At the rev-vdW-DF2 level, orthorhombic mercuric oxide (uniaxial strain ε = -1.5% along [100]) (remark: without LO-TO splitting) shows a top zone-centre optical mode of 547 cm^-1.

According to r²SCAN+D3(BJ), CH3SiNO (Pnma, No. 62) (pressure: 6 GPa) (remark: without LO-TO splitting) has a top zone-centre optical mode of 2394 cm^-1.

At the PET-OMat-S (machine-learned potential) level, Hf2Ti4AuSb (Pm) (remark: without LO-TO splitting) shows a top zone-centre optical mode of 292 cm^-1.

According to PET-MAD-S 1.6 (machine-learned potential), Cd2Hg2SSe3 (P3m1) (remark: without LO-TO splitting) has a top zone-centre optical mode of 259 cm^-1.

According to PET-OMat-S (machine-learned potential), Al6CoWTa (P2, No. 3) (remark: without LO-TO splitting) has a top zone-centre optical mode of 414 cm^-1.

At the MACE-MPA-0+D3(BJ) (machine-learned potential) level, ZnCd2Mg3Te6 (P3m1, No. 156) (remark: without LO-TO splitting) shows a top zone-centre optical mode of 269 cm^-1.

At the rVV10 level, PbH3Cl (Cmc21, No. 36) (remark: without LO-TO splitting) shows a top zone-centre optical mode of 1802 cm^-1.

According to SevenNet-0 (machine-learned potential), NdSBr (P4/nmm, No. 129) (remark: without LO-TO splitting) has a top zone-centre optical mode of 281 cm^-1.

According to PET-OMat-S (machine-learned potential), VNbTi2Si4 (Pmmm, No. 47) (remark: without LO-TO splitting) has a top zone-centre optical mode of 407 cm^-1.

At the GFN1-xTB (tight binding) level, SnCu6 (R-3m, No. 166) (remark: without LO-TO splitting) shows a top zone-centre optical mode of 196 cm^-1.

At the SevenNet-0 (machine-learned potential) level, Al2CoCu2Nb (Pmma, No. 51) (remark: without LO-TO splitting) shows a top zone-centre optical mode of 299 cm^-1.

At the DFT-PBEsol level, ordered Ga0.8Al0.2Sb0.4As0.6 (Imm2, No. 44) (remark: without LO-TO splitting) shows a top zone-centre optical mode of 354 cm^-1.